When a Zn atom (bonded to 4 O; 3.60 Å from the defect) at an O vacancy (charge +2; the missing O was bonded to 3 In and 1 Ga; nearest metals Ga at 2.1 Å, In at 2.4 Å, In at 2.4 Å, In at 2.6 Å and In at 3.1 Å) in a-InGaZnO4 (low density, 5.53 g/cc) is calculated with LAK on r2SCAN geometries (remark: such values missed their lab check; a learned potential made the glass), the quadrupole coupling C_Q of ⁶⁷Zn is 13.8 MHz.
We ran LAK on r2SCAN geometries on a Zn atom (bonded to 4 O; 2.95 Å from the defect) at interstitial H (charge -1; as a hydroxyl; nearest metals Zn at 2.6 Å, In at 2.7 Å, In at 2.8 Å, Zn at 2.9 Å and Zn at 2.9 Å) in amorphous indium zinc oxide with an atomic In:Zn ratio of 1:3 (remark: such values missed their lab check; a learned potential made the glass; it may ionize in a larger cell; metals trap two of the electrons, and in HSE06 such forms are almost never as stable as charge +1) and found that its quadrupole coupling C_Q of ⁶⁷Zn is -28.3 MHz.
We ran HSE06 on r2SCAN geometries on a Zn atom (bonded to 4 O; 3.67 Å from the defect) at an O vacancy holding two H (charge +2; as one H on metal and a hydroxyl; the missing O was bonded to 1 In, 1 Ga and 2 Zn; nearest metals Zn at 1.7 Å, Ga at 2.0 Å, Zn at 2.1 Å, In at 3.0 Å and Ga at 3.4 Å) in amorphous indium gallium zinc oxide with an atomic ratio of In:Ga:Zn = 3:1:2 (remark: such values missed their lab check; a learned potential made the glass; includes a lasting rearrangement of the glass; the sign means little, as η is near 1) and found that its quadrupole coupling C_Q of ⁶⁷Zn is -19.2 MHz.
We ran LAK on r2SCAN geometries on a Zn atom (bonded to 3 O; 3.10 Å from the defect) at an O vacancy (charge 0; the missing O was bonded to 1 In and 2 Ga; nearest metals Ga at 1.5 Å, Ga at 1.6 Å, In at 2.3 Å, Zn at 3.1 Å and Ga at 3.4 Å) in amorphous indium gallium zinc oxide with an atomic ratio of In:Ga:Zn = 1:1:2 (remark: such values missed their lab check; a learned potential made the glass) and found that its quadrupole coupling C_Q of ⁶⁷Zn is 54.0 MHz.
When a Zn atom (bonded to 5 O at 1.93 to 2.29 Å) in amorphous indium gallium zinc oxide with an atomic ratio of In:Ga:Zn = 5:1:6 (defect-free, melt-quenched sample 2) is calculated with LAK on r2SCAN geometries (remark: such values missed their lab check; a learned potential made the glass), the quadrupole coupling C_Q of ⁶⁷Zn is 18.4 MHz.
We ran LAK on r2SCAN geometries on a Zn atom (bonded to 4 O; 3.70 Å from the defect) at interstitial H (charge +1; as a hydroxyl; nearest metals Zn at 2.5 Å, Zn at 2.6 Å, Zn at 2.6 Å, Zn at 2.7 Å and Zn at 2.7 Å) in amorphous In-Zn oxide (In:Zn = 1:1) (remark: such values missed their lab check; a learned potential made the glass; the structure isn't a minimum in HSE06; includes a lasting rearrangement of the glass) and found that its quadrupole coupling C_Q of ⁶⁷Zn is -31.9 MHz.
We ran HSE06 on r2SCAN geometries on a Zn atom (neighbours O at 1.91, 1.91 and 1.98 Å; H at 1.74 Å; nearest metal Zn at 3.03 Å; 1.74 Å from the defect) at an O vacancy holding one H (charge +1; as H on metal; the missing O was bonded to 3 In and 1 Zn; nearest metals Zn at 1.9 Å, In at 2.1 Å, In at 2.5 Å, In at 2.6 Å and Zn at 3.5 Å) in amorphous indium gallium zinc oxide with an atomic ratio of In:Ga:Zn = 2:1:1 (remark: such values missed their lab check; a learned potential made the glass) and found that its quadrupole coupling C_Q of ⁶⁷Zn is -18.4 MHz and its field-gradient asymmetry η is 0.86.
We ran r2SCAN on a Zn atom (bonded to 4 O; 3.64 Å from the defect) at interstitial H (charge +1; as a hydroxyl; nearest metals Zn at 2.4 Å, Zn at 2.6 Å, Zn at 2.6 Å, Zn at 2.6 Å and Zn at 2.7 Å) in amorphous indium zinc oxide with an atomic In:Zn ratio of 1:2 (remark: such values missed their lab check; a learned potential made the glass; the structure isn't a minimum in HSE06) and found that its quadrupole coupling C_Q of ⁶⁷Zn is -9.2 MHz and its field-gradient asymmetry η is 0.41.
When a Zn atom (bonded to 4 O at 1.92 to 2.08 Å) in amorphous gallium zinc oxide with an atomic Ga:Zn ratio of 1:2 (defect-free, melt-quenched sample 1) is calculated with HSE06 on r2SCAN geometries (remark: such values missed their lab check; a learned potential made the glass), the quadrupole coupling C_Q of ⁶⁷Zn is 23.0 MHz.
We ran HSE06 on r2SCAN geometries on a Zn atom (bonded to 4 O; 3.81 Å from the defect) at an O vacancy (charge +2; the missing O was bonded to 2 Ga and 1 Zn; nearest metals Zn at 2.6 Å, Ga at 3.0 Å, Zn at 3.1 Å, Ga at 3.1 Å and In at 3.1 Å) in amorphous indium gallium zinc oxide with an atomic ratio of In:Ga:Zn = 1:1:4 (remark: such values missed their lab check; a learned potential made the glass; includes a lasting rearrangement of the glass) and found that its quadrupole coupling C_Q of ⁶⁷Zn is 18.8 MHz.
When a Zn atom (bonded to 5 O; 3.06 Å from the defect) at an O vacancy holding one H (charge +1; as H on metal; the missing O was bonded to 2 Ga and 2 Zn; nearest metals Ga at 1.8 Å, Ga at 2.3 Å, Zn at 2.3 Å, Zn at 2.5 Å and Zn at 3.2 Å) in amorphous indium gallium zinc oxide with an atomic ratio of In:Ga:Zn = 1:3:6 is calculated with r2SCAN (remark: such values missed their lab check; a learned potential made the glass), the quadrupole coupling C_Q of ⁶⁷Zn is 21.7 MHz and the field-gradient asymmetry η is 0.38.
We ran r2SCAN with semicore states on a Zn atom (bonded to 4 O at 1.93 to 2.06 Å) (the higher in coupling of 2 such) in amorphous gallium zinc oxide with an atomic Ga:Zn ratio of 1:5 (defect-free, melt-quenched sample 1) (remark: such values missed their lab check; a learned potential made the glass) and found that its quadrupole coupling C_Q of ⁶⁷Zn is 21.7 MHz.
When a Zn atom (bonded to 5 O; 3.89 Å from the defect) at an O vacancy holding one H (charge +1; as H on metal; the missing O was bonded to 1 In and 3 Zn; nearest metals Zn at 1.9 Å, Zn at 2.0 Å, In at 2.4 Å, Zn at 2.8 Å and Zn at 3.1 Å) in amorphous indium zinc oxide with an atomic In:Zn ratio of 1:5 is calculated with LAK on r2SCAN geometries (remark: such values missed their lab check; a learned potential made the glass), the quadrupole coupling C_Q of ⁶⁷Zn is 21.5 MHz.